With PBE+D3(BJ), we obtain for AlB5As6 in P-6m2, No. 187 a cell volume per atom of 19.1 Å3/atom.